First-principles data

Task: estimate the r2SCAN+rVV10 result for the band of the O-H stretch of hydrogen-bonded OH bonded to two Al (the higher in wavenumber of 2 such; one mode per cell) at the reacting site after the step O-SiMe3* + AlMe3 → O-AlMe2* + SiMe4 (earlier: SiMe3(NMe2) binds at O-H and loses NMe2 as HNMe2) on hydroxylated α-Al₂O₃(0001) slab bearing 15.3 bridging OH per square nanometer of surface (1.4 nm² per periodic cell) (remark: the product may have lower forms).
Answer: average length of the stretching bonds 0.958 Å, Cartesian harmonic force constant k coupling the two atoms along their bond 49.9 eV/Å² and hydrogen-bonded H···C separation 2.14 Å

Q: What does r2SCAN+rVV10 on r2SCAN geometries give for brittle cleavage on a (101̄0) plane containing an interstitial carbon layer in TaN (P6̄m2, no. 187) (WC-type, 1/4 C per primitive surface cell (2.95 per nm²), neutral, cleavage plane between layers spaced 1.70 Å, one side N-terminated, the other Ta-terminated) (remark: not checked against measurements; r2SCAN probably overstates the clean faces' magnetism; the clean faces are a reconstruction, which may need heat to form)?
A: The relaxed ΔW_sep per C atom (bulk-to-surface E_seg, negative if embrittling) is -2.64 eV, the relative change in relaxed work of separation with respect to the pure crystal is -25.3 % and the relaxed W_sep (total for the two surfaces) is 3.69 J/m^2.

Q: What does r2SCAN ΔSCF on r2SCAN+rVV10 geometries give for an Al atom (bonded to N, and to 3 Ru of the surface) of intact adsorbed AlH3(NMe3) on bare Ru(0001) (coverage 0.99 per nm²) (remark: its lab check passed, but had no case like this; its calibration, in a metal, may not carry over)?
A: The Al 2p3/2 BE (vs. EF, one-point calibration to experiment) is 73.25 eV.

Task: estimate the r2SCAN result for an O atom (of a hydroxyl; neighbours In at 2.16 Å (which has 6 O), Zn at 2.21 Å (5 O), In at 2.27 Å (6 O); H at 0.993 Å; 0.99 Å from the defect) at interstitial H (charge -1; as a hydroxyl; nearest metals Zn at 2.4 Å, Ga at 2.4 Å, In at 2.6 Å, In at 2.8 Å and Zn at 3.0 Å) in a-InGaZnO (In:Ga:Zn = 2:1:3) (remark: such values missed their lab check; a learned potential made the glass; metals trap two of the electrons, and in HSE06 such forms are almost never as stable as charge +1; the sign means little, as η is near 1).
Answer: oxygen-17 quadrupolar coupling C_Q -4.57 MHz and EFG asymmetry parameter η 0.85

Task: estimate the r2SCAN result for an In atom (bonded to 5 O; 2.90 Å from the defect) at interstitial H (charge -1; as H on metal; nearest metals Ga at 1.6 Å, Ga at 2.1 Å, In at 2.9 Å, Ga at 3.0 Å and Ga at 3.0 Å) in a-InGaO (In:Ga = 1:5) (remark: such values missed their lab check, which had only other elements; a learned potential made the glass; usually not the lowest form at this charge).
Answer: ¹¹⁵In NQCC (C_Q) 343 MHz and EFG asymmetry parameter η 0.74

Q: What does r2SCAN give for W-on-Ga substitutional defect near the amorphous Al₂O₃/amorphous InGa₃Zn₂O₈ heterointerface (interface 1, depth 0.6 Å into a-InGa₃Zn₂O₈, 4 oxygen neighbors) (remark: one site in one model; one charge is only metastable; the glass itself may hold the carrier; includes a wider rearrangement of the stack; not converged with the cell's size)?
A: The (+2/+1) charge transition level above the VBM of amorphous InGa₃Zn₂O₈ is 2.17 eV.

Q: What does r2SCAN-D4/SMD//B3LYP-D4 give for the aqueous cleavage of the Si-O bond of Si(OSiH3)2(O⁻)-OSiH3 (a cluster model of SiO2 in an alkali) by water (3 further explicit waters, in pure water, associative path) (remark: this method missed its lab check)?
A: The Gibbs free energy of the reactant complex relative to the separated reactants at 25 °C is -25.8 kJ/mol, the Gibbs free energy of the first transition state (Si-O bond formation and H transfer) relative to the separated reactants at 25 °C is 43.3 kJ/mol, the Gibbs free energy change for forming the intermediate adduct from the separated reactants at 25 °C is 1.9 kJ/mol, the relative free energy of TS2 at 25 °C (Si-O cleavage, separated reactants taken as zero) is 26.5 kJ/mol and the Gibbs free energy of the product complex relative to the separated reactants at 25 °C is -15.8 kJ/mol.

Task: estimate the binary-encounter-Bethe (BEB) theory on G0W0 levels//ωB97X-D3(BJ) result for gaseous CH2 (name: methylene) (remark: not checked against measurements).
Answer: incident electron energy at maximum ionization cross section 72 eV

Q: What does r2SCAN-D4//ωB97X-D3(BJ) give for the gas-phase dissociation CoCl2(thf) → CoCl(thf) + Cl (thf: tetrahydrofuran) (remark: not checked against measurements)?
A: The bond dissociation energy at 0 K is 3.83 eV.

Task: estimate the PBEsol result for the band of the O-H stretch of hydrogen-bonded OH bonded to In and Si (one mode per cell) at the reacting site after the step In-O-H* + HfCl4 → In-O-HfCl3* + HCl (earlier: InMe3 binds at O-H and loses Me as CH4, then H2O replaces the grafted group's Me with OH, releasing CH4 (twice)) on (101)-oriented alpha-cristobalite SiO₂ with 4.9 Q3 Si-OH surface sites per nm² (1.6 nm² per periodic cell) (remark: not checked against measurements; another conformer than in r2SCAN+rVV10; the product may have lower forms; rough, from few k-points).
Answer: integrated IR absorption intensity per cell, summed over both in-plane polarisations 1100 km/mol

Task: estimate the r2SCAN+rVV10 result for co-substituted antipolar Pbca-HfO₂ with Sc at a cation fraction of 3.12% and H at an anion fraction of 1.56% (unstressed, disorder represented by a single Hf₃₁ScO₆₃H quasirandom cell).
Answer: mean net Bader charge of Sc 2.11 e, mean net Bader charge of Hf 2.73 e, mean net Bader charge of O -1.37 e and mean net Bader charge of H -0.66 e

Q: What does RPBE give for a single W adatom on Ta(110) with Au in a quarter of its top layer (remark: not checked against measurements; the added element's arrangement is assumed)?
A: The minimum activation energy for surface diffusion by hopping is 1.385 eV and the E_exch, barrier for swapping with a top-layer atom is 0.750 eV.

Q: What does HSE06 give for Co on Al's site in wurtzite AlN (P63mc) (charge -1, spin 3/2, about C3v symmetry, nucleus: Al with 4 N at 1.89 Å, 4.99 Å from the atom with the most spin) (remark: the isotropic part lacks core polarization)?
A: The ²⁷Al isotropic hyperfine coupling constant is 1.03 MHz and the axial part b of the aluminum-27 hyperfine interaction (A∥ = A_iso + 2b) is 0.25 MHz.

Task: estimate the r2SCAN result for an In atom (neighbours O at 2.07, 2.07, 2.10 and 2.15 Å; H at 1.81 Å; nearest metal Zn at 3.22 Å; 1.81 Å from the defect) at interstitial H (charge -1; as H on metal; nearest metals In at 1.8 Å, In at 1.9 Å, Zn at 2.7 Å, Zn at 3.4 Å and In at 3.4 Å) in a-InGaZnO (In:Ga:Zn = 5:1:3) (remark: not checked against measurements; a learned potential made the glass; usually not the lowest form at this charge; includes a lasting rearrangement of the glass; without the cell's charged background, about 0.2 eV higher per unit of positive charge; with the core hole its sign may differ).
Answer: In 1s XPS binding energy shift (initial-state approximation) referenced to the mean of all In sites in the defect-free film -0.21 eV and change in the atom's initial-state In 1s binding energy on introducing the defect 0.12 eV

Q: What does r2SCAN+rVV10 give for Hf(NEtMe)4 adsorbed on a free monolayer of WS2 (molecularly adsorbed at 0.72 per nm²)?
A: The slab deformation energy is 0.00 eV, the energy cost of distorting the adsorbate from its free geometry to its adsorbed geometry is 0.30 eV, the ΔE_int of the deformed adsorbate and slab is -1.10 eV and the nonlocal dispersion component of E_ads is -0.86 eV.

Q: What does PBEsol on rescaled r2SCAN geometries give for the bound O–vacancy pair, with the vacancy on the P site, in MoP (P6̄m2, no. 187) (O coordinated by 3 Mo) (remark: not checked against measurements)?
A: The binding energy Eb between the vacancy and the O interstitial (zero-point vibrations omitted, positive if binding is favourable) is 2.69 eV and the Eb(O–vacancy) for interstitial O (positive = bound, incl. r²SCAN ZPE) is 2.71 eV.